We ran r2SCAN meta-GGA on LaNiIrGe2 in P4/nmm and found that its real part of the dielectric function at 633 nm is 4.0 and its absorptive part ε$_2$ of the complex permittivity for 633 nm light is 19.
When K3Tl2AcO6 in C2/m is calculated with r2SCAN meta-GGA, the principal component of the electric field gradient at the thallium site is 12.5 ×10²¹ V/m², the EFG asymmetry (Tl) is 0.43, the principal component of the electric field gradient at the actinium site is 35.4 ×10²¹ V/m² and the EFG asymmetry (Ac) is 0.90.